{"compound": "CsZnAs", "space_group": "C2/m", "system": "(010) surface, 10.4 Å film", "method": "HSE06", "γ_surf [J/m^2]": 0.4}
{"compound": "TaMoS2Se2", "system": "point defect I_{S} (next to 2 Mo and 1 Ta) in a sheet, 1 in 12", "method": "PBEsol", "DOS near EF (about ±0.4 eV) [states/eV per atom]": 0.459}
{"compound": "HfTa2Nb2C5", "space_group": "R-3m", "system": "point defect Zr_{Ta}, 1 in 8", "method": "PBEsol", "substitution energy [eV]": -0.7}
{"compound": "Sc3GaO", "space_group": "Pmmm", "method": "HSE06", "V/N [A^3/atom]": 17}